Computed values

formula	symmetry	case	functional	theoretical minimum vertical band gap [eV]	experiment
K2In2SiGe3O12	P1	-	HISS+SOC	5.769	-
diamond (C)	-	-	HSE06	7.039	smallest direct gap 7.4 eV (diamond, 300 K)
La3LuO6	P3m1	at a pressure of 5 GPa	r2SCAN-L	4.111	-
CdSiP2	I-42d	-1.5% biaxial strain in the (001) plane	rMGGAC	2.078	unstrained CdSiP2 (I-42d): smallest direct gap 2.71 eV (300 K, reflectance spectra)
COS	R3m	at a pressure of 1.5 GPa	r2SCAN+rVV10	4.863	-
Sr2Sc3InO8	Cm	-	B3LYP	5.107	-
K4OCl2	I4/mmm	-	HSE06	2.181	-
BSe	R-3m	-	r2SCAN+D3(BJ)	3.260	-
LuSi2TaO8	I-4	with the lattice vectors of LaSi2TaO8	LDA	3.396	-
CsK2As	Fm-3m	-	LDA	1.177	-
Rb2AlH5	P4/mmm	with the lattice vectors of Cs2AlH5	evGW0@r2SCAN	5.188	-
BeCdO2	I-42d	-	HSE06	3.003	-